Calculated properties

Task: estimate the r2SCAN meta-GGA result for MgCd5S6 (space group R3).
Answer: low-frequency dielectric constant 8.4

Q: What does r2SCAN meta-GGA give for RbBiSTe (space group R3m, rhombohedral)?
A: The low-frequency dielectric constant is 42.4.

Task: estimate the r2SCAN meta-GGA result for Mg4SSe2Te (space group P-4m2, tetragonal) (+1.6% uniaxial strain along [110]).
Answer: low-frequency dielectric constant 6.9

Q: What does r2SCAN meta-GGA give for RbK3Po2 (space group P-4m2, tetragonal)?
A: The low-frequency dielectric constant is 5.9.

Task: estimate the DFT (PBEsol) result for Na5CuSb2 (space group R-3m, rhombohedral) (remark: doubtful).
Answer: low-frequency dielectric constant 21.0

Task: estimate the r2SCAN+D3(BJ) result for Hf3TiO8 (space group C2/m, monoclinic) (-2.4% biaxial strain in the (001) plane, other dimensions held).
Answer: low-frequency dielectric constant 38.2

When KTa0.50Nb0.50O3 (alloy) is measured, the static permittivity is 290 (at 12.5 GHz, 350 nm film on R-plane sapphire, resonant cavity).
Task: estimate the DFT (PBEsol) result for K2TaNbO6 (space group Imm2, orthorhombic) (+2% biaxial strain in the (010) plane, other dimensions held).
Answer: low-frequency dielectric constant 66.0

As measured, Zn2SiO4 (willemite, R-3) at ambient pressure has a static permittivity of 6.6 (ceramic, microwave frequency).
Q: What does r2SCAN meta-GGA give for Zn2SiO4 (space group I-42d, tetragonal) (at 6 GPa)?
A: The low-frequency dielectric constant is 9.8.